Computed values

Crystal, Space group, Method, Electron effective mass [m₀]
orthorhombic TaLuN2O, Ima2, r2SCAN meta-GGA, 0.46
trigonal InKO2, P-3m1, r2SCAN meta-GGA, 0.33